First-principles data

According to DD-RSH-CAM, a Mo interstitial (Mo_i) in monoclinic Ga2O3 (remark: a lower state may be missing; this method missed its lab check on levels) has an emission width at 300 K (electron capture at charge +5) of 0.72 eV.

According to PBE0-D3(BJ)//ωB97X-D3(BJ), the loss of Cl⁻ from SiHClBr2 on gas-phase electron attachment to leave neutral SiHBr2 (remark: not checked against measurements) has a thermochemical threshold energy at 0 K of 0.98 eV.

At the r²SCAN level, the 12 O atoms (those within 4 Å of the defect) at an O vacancy holding one H (charge +1; as H on metal; the missing O was bonded to 2 In and 1 Ga; nearest metals Ga at 1.8 Å, In at 2.0 Å, In at 2.4 Å, Zn at 3.2 Å and Zn at 3.3 Å) in melt-quenched amorphous InGaZnO4 (quench rate 3 K/ps) (remark: not checked against measurements; a learned potential made the glass; without the cell's charged background, about 0.2 eV higher per unit of positive charge) shows a mean initial-state O 1s binding-energy shift (relative to the same atoms without the defect) of 0.19 eV.

At the PBE0-D3(BJ)//ωB97X-D3(BJ) level, the gas-phase dissociative electron attachment e⁻ + LaCl2(NHMe) → LaCl2⁻ + NHMe (remark: not checked against measurements) shows a thermochemical threshold energy at 0 K of 2.67 eV.